Compound & Space group & Method & Result \\
\hline
Ba6RhP2Br3 & C2/m & r²SCAN+rVV10 & avg. Bader charge (Ba) 1.31 e; avg. Bader charge (Rh) -1.58 e; avg. Bader charge (P) -1.86 e; avg. Bader charge (Br) -0.85 e \\
CaMoO4 & I41/amd & r2SCAN & avg. Bader charge (Ca) 1.67 e; avg. Bader charge (Mo) 2.70 e; avg. Bader charge (O) -1.09 e \\